Simulation summary

- diamond cubic silicon (space group Fd3̄m), F interstitial defect, q = -1: r²SCAN (remark: such values missed their lab check; one k-point can split like atoms by about 0.3 eV; the frozen core may make Si's shifts 10 to 20% too large) average change in silicon 2p binding energy from its perfect-crystal value for 4 atoms 2.3 Å from the defect center (initial-state approximation) -0.33 eV, average change in silicon 2p binding energy from its perfect-crystal value for 6 atoms 2.8 Å from the defect center (initial-state approximation) -0.43 eV, average change in silicon 2p binding energy from its perfect-crystal value for 5 atoms 4.5 Å from the defect center (initial-state approximation) -0.27 eV, average change in silicon 2p binding energy from its perfect-crystal value for 4 atoms 4.7 Å from the defect center (initial-state approximation) -0.44 eV
- 4H-silicon carbide (space group P6₃mc), complex formed by a N-on-C substitution and a N interstitial defect, 4H, q = 0, C site (4 × Si at 1.88–1.90 Å): r²SCAN (remark: such values missed their lab check; the frozen core may make Si's shifts 10 to 20% too large) ΔE_B(Si 2p) w.r.t. perfect bulk (initial-state approx., 1 atom, 2.0 Å from defect center) -0.20 eV, average change in silicon 2p binding energy from its perfect-crystal value for 3 atoms 2.1 Å from the defect center (initial-state approximation) -0.07 eV, ΔE_B(Si 2p) w.r.t. perfect bulk (initial-state approx., 1 atom, 3.7 Å from defect center) -0.01 eV
- α-quartz silica, complex formed by a P-on-Si substitution and an O vacancy, q = +1: r²SCAN (remark: such values missed their lab check; the frozen core may make Si's shifts 10 to 20% too large) ΔE_B(Si 2p) w.r.t. perfect bulk (initial-state approx., 1 atom, 1.8 Å from defect center) 1.56 eV, ΔE_B(Si 2p) w.r.t. perfect bulk (initial-state approx., 1 atom, 3.2 Å from defect center) 1.24 eV, ΔE_B(Si 2p) w.r.t. perfect bulk (initial-state approx., 1 atom, 3.5 Å from defect center) 1.37 eV, ΔE_B(Si 2p) w.r.t. perfect bulk (initial-state approx., 1 atom, 3.6 Å from defect center) 1.25 eV, ΔE_B(Si 2p) w.r.t. perfect bulk (initial-state approx., 1 atom, 4.0 Å from defect center) 0.82 eV
- disilicon dinitride oxide (space group Cmc2₁), N vacancy, q = -1: r²SCAN (remark: such values missed their lab check; the frozen core may make Si's shifts 10 to 20% too large) ΔE_B(Si 2p) w.r.t. perfect bulk (initial-state approx., 1 atom, 1.2 Å from defect center) -0.90 eV, ΔE_B(Si 2p) w.r.t. perfect bulk (initial-state approx., 1 atom, 1.7 Å from defect center) -1.34 eV, ΔE_B(Si 2p) w.r.t. perfect bulk (initial-state approx., 1 atom, 1.8 Å from defect center) -1.67 eV, ΔE_B(Si 2p) w.r.t. perfect bulk (initial-state approx., 1 atom, 3.1 Å from defect center) -0.59 eV, ΔE_B(Si 2p) w.r.t. perfect bulk (initial-state approx., 1 atom, 3.3 Å from defect center) -0.89 eV, ΔE_B(Si 2p) w.r.t. perfect bulk (initial-state approx., 1 atom, 3.5 Å from defect center) -0.94 eV
- beta-silicon nitride, complex formed by a C-on-N substitution and an O-on-N substitution, 0 charge state, on two nitrogen sites, one coordinated by 3 Si at 1.73 to 1.74 Å and the other by 3 Si at 1.73 Å: r²SCAN (remark: such values missed their lab check; the frozen core may make Si's shifts 10 to 20% too large) ΔE_B(Si 2p) w.r.t. perfect bulk (initial-state approx., 1 atom, 1.1 Å from defect center) -0.16 eV, ΔE_B(Si 2p) w.r.t. perfect bulk (initial-state approx., 1 atom, 2.0 Å from defect center) 0.87 eV, average change in silicon 2p binding energy from its perfect-crystal value for 2 atoms 2.7 Å from the defect center (initial-state approximation) -0.84 eV, ΔE_B(Si 2p) w.r.t. perfect bulk (initial-state approx., 1 atom, 3.1 Å from defect center) 0.74 eV